{"compound": "zinc-blende gallium phosphide", "system": "N-on-P substitution complexed with a vacant P site (N(P)–Va(P)), charge 0, spin 1/2, about C1 symmetry, nucleus: P with 4 Ga at 2.35 to 2.45 Å, 2.45 Å from the atom with the most spin", "method": "DD-PBE0 on HSE06 geometries", "remark": "this charge is never the stable one", "net spin on the atom (in its Voronoi cell) [electrons]": 0.062}
{"compound": "amorphous In-Zn oxide (In:Zn = 1:1)", "system": "Zn atom (neighbours O at 1.92, 1.95 and 1.99 Å; H at 1.62 Å; nearest metal Zn at 2.92 Å; 1.62 Å from the defect) at an O vacancy holding two H (charge 0; as two H on metals; the missing O was bonded to 3 In and 1 Zn; nearest metals Zn at 1.9 Å, In at 2.1 Å, In at 2.2 Å, In at 2.8 Å and In at 3.0 Å)", "method": "r²SCAN", "remark": "such values missed their lab check; a learned potential made the glass", "quadrupole coupling C_Q of ⁶⁷Zn [MHz]": -20.2, "field-gradient asymmetry η": 0.51}
{"compound": "wurtzite gallium nitride", "system": "Mn-on-Ga substitution complexed with a vacant Ga site (Mn(Ga)–Va(Ga)), charge +2, spin 5/2, about Cs symmetry, nucleus: Ga with 4 N at 1.93 to 1.94 Å, 4.53 Å from the atom with the most spin, mean of 2 alike", "method": "HSE", "remark": "a state with opposed spins is lower; the ground state is unsure", "quadrupole coupling eQVzz/h of ⁶⁹Ga [MHz]": 10.0, "field-gradient asymmetry η": 0.29, "net spin on the atom (in its Voronoi cell) [electrons]": -0.004, "net s spin on the atom (in its PAW sphere) [electrons]": -0.006, "net p spin on the atom (in its PAW sphere) [electrons]": -0.011, "net d spin on the atom (in its PAW sphere) [electrons]": 0.010}
{"compound": "amorphous InGaZnO_x (In/Ga/Zn molar ratio 2/1/2)", "system": "Ga atom (bonded to 4 O; 3.76 Å from the defect) at interstitial H (charge +1; as a hydroxyl; nearest metals In at 2.5 Å, In at 2.5 Å, In at 2.7 Å, Zn at 3.0 Å and In at 3.3 Å)", "method": "LAK on r2SCAN geometries", "remark": "such values missed their lab check; a learned potential made the glass", "quadrupole coupling C_Q of ⁷¹Ga [MHz]": -10.6}
{"compound": "Si2Cl6* → 2 SiCl3* step on the Si-terminated Mo3Si(110) surface at a precoverage of 3.0 CO per nm²", "system": "A = 1.35 nm²", "method": "RPBE//rev-vdW-DF2", "remark": "DFT didn't follow the whole path; it binds differently on the clean surface; the clean surface's value is doubtful", "energy of the transition state less that on the clean surface, both relative to the gas [eV]": 0.30}
{"compound": "4H-silicon carbide", "system": "C-on-Si antisite defect complexed with the C self-interstitial (C(Si)–C(i)), ground-state configuration in each charge state", "method": "DD-r2SCAN", "remark": "the spin is unsure; not checked against measurements", "relaxation volume (charge 0) [Å³]": 1.4, "slope of the formation energy with tensile biaxial strain in the (001) plane (charge 0) [meV/%]": -13, "slope of the formation energy with tensile strain under uniaxial stress along [100] (charge 0, minimum over orientations) [meV/%]": -79, "slope of the formation energy with tensile strain under uniaxial stress along [100] (charge 0, maximum over orientations) [meV/%]": 142}
{"compound": "wurtzite aluminum nitride", "system": "Ti-on-Al substitution complexed with a Zr-on-Al substitution (Ti(Al)–Zr(Al)), charge 0, spin 1, about Cs symmetry, nucleus: Al with 4 N at 1.86 to 1.89 Å, 5.46 Å from the atom with the most spin, mean of 2 alike", "method": "DD-PBE0 on HSE06 geometries", "remark": "the ground state is unsure; the isotropic part lacks core polarization", "isotropic ²⁷Al hyperfine coupling a [MHz]": 5.80, "axial ²⁷Al hyperfine coupling b (A∥ = a + 2b) [MHz]": 0.47}
{"compound": "hydroxylated α-cristobalite SiO2(101) with 4.9 single silanols per nm²", "system": "reaction O-InCl2* + Sb(SiMe3)3 → O-InCl(Sb(SiMe3)2)* + SiMe3Cl (ligand swap with a co-reactant; following O-H* + InCl3 → O-InCl2* + HCl; the grafted In is bonded to one O and one OH of the surface), surface supercell of 1.63 nm²", "method": "r2SCAN+rVV10", "zero-point correction to the activation barrier (from the adsorbed state) [eV]": -0.02, "zero-point correction to the transition-state energy (relative to the separated reactants) [eV]": -0.02, "zero-point correction to the adsorption energy before reaction [eV]": 0.00, "zero-point correction to the reaction energy (from the separated reactants to the separated products) [eV]": 0.01}
{"compound": "amorphous In-Ga-Zn oxide (In:Ga:Zn = 3:1:2)", "system": "In atom (bonded to 5 O; to 6 O without the defect; 2.43 Å from the defect) at interstitial H (charge +1; as a hydroxyl; nearest metals In at 2.4 Å, In at 2.4 Å, Ga at 2.4 Å, Zn at 2.6 Å and Zn at 3.2 Å)", "method": "LAK on r2SCAN geometries", "remark": "such values missed their lab check, which had only other elements; a learned potential made the glass; the sign means little, as η is near 1", "quadrupole coupling C_Q of ¹¹⁵In [MHz]": 241}
{"compound": "amorphous In-Ga-Zn oxide (In:Ga:Zn = 5:1:6)", "system": "O atom (bonded to 2 In and 2 Zn; to 2 In and 1 Zn without the defect; 3.82 Å from the defect) at an O vacancy with one H 2.5 Å away (charge -1; as H on metal; the missing O was bonded to 2 In and 2 Zn; the metals nearest to the vacant site are In at 1.6 Å, In at 1.9 Å, In at 2.5 Å, Zn at 2.5 Å and Zn at 2.8 Å)", "method": "HSE06 on r2SCAN geometries", "remark": "such values missed their lab check; a learned potential made the glass; it may ionize in a larger cell; metals trap two of the electrons, and in HSE06 such forms are almost never as stable as charge +1; includes a lasting rearrangement of the glass", "quadrupole coupling C_Q of ¹⁷O [MHz]": 2.29}
{"compound": "m-HfO2(010) sandwiched by Mo(110) electrodes", "system": "Mo atom (bonded to 1 O at 2.23 Å, 9 Mo at 2.65 to 3.32 Å and 1 Al at 2.71 Å; bonded to the added Al; in the electrode's outer plane) at Al on Mo's site (in the electrode's outer plane) in a stack", "method": "r2SCAN ΔSCF", "remark": "atoms' shifts narrowly missed their lab check; one small model of the interface", "core-level Mo 3d5/2 binding energy (from the Fermi level, calibrated to one measured line) [eV]": 228.08, "core-level Mo 3d binding-energy shift (relative to the mean line inside the electrode without the defect) [eV]": -0.06}
{"compound": "gaseous BMe2(acac)", "system": "name: (acetylacetonato)dimethylborane", "method": "binary-encounter-Bethe (BEB) theory on Hartree-Fock orbitals with an ωB97M-V threshold", "remark": "not checked against measurements", "total electron-impact ionization cross section at 10 eV [Å²]": 0.206, "total electron-impact ionization cross section at 12 eV [Å²]": 0.602, "total electron-impact ionization cross section at 15 eV [Å²]": 2.03, "total electron-impact ionization cross section at 20 eV [Å²]": 6.20, "total electron-impact ionization cross section at 30 eV [Å²]": 13.1, "total electron-impact ionization cross section at 50 eV [Å²]": 19.3}